DFT results

Si2GeO6 (C2); MACE-MPA-0 (machine-learned potential); energy of mixing from GeO2 and SiO2 in the P3221 structure 8.072 meV/atom